a-InGaZnO4 model prepared by cooling at 3 K/ps, Ga atom (with a share of the trapped electrons; neighbours O at 1.89, 1.89 and 1.99 Å; nearest metal Zn at 2.50 Å; 1.43 Å from the defect) at an O vacancy holding one H (charge -1; as H on metal; the missing O was bonded to 2 Ga and 1 Zn; nearest metals Zn at 1.4 Å, Ga at 1.4 Å, Ga at 2.0 Å, Zn at 3.4 Å and Zn at 3.7 Å)
functional: r²SCAN
remark: not checked against measurements; a learned potential made the glass; it may ionize in a larger cell; metals trap two of the electrons, and in HSE06 such forms are almost never as stable as charge +1; without the cell's charged background, about 0.2 eV higher per unit of positive charge; with the core hole its sign may differ
initial-state Ga 1s core-level binding energy shift relative to the Ga average in the defect-free film: -0.33 eV
Ga 1s binding energy shift without final-state effects, relative to the same atom in the absence of the defect: 0.04 eV